First-principles data

formula, symmetry, theory, volume [Å³/atom]
Ca2Zn2SiGe, No. 187, DFT (PBEsol), 20.7